Computed values

Task: estimate the AM05 result for CdLi₂SiSe₄ [I-4] (-2.4% uniaxial strain along [100], other dimensions held).
Answer: calculated energy band gap 2.47 eV

Q: What does hybrid DFT (HSE06) give for Au₃Pt [C2/m] (+2.4% biaxial strain in the (001) plane)?
A: The calculated energy band gap is 0.00 eV.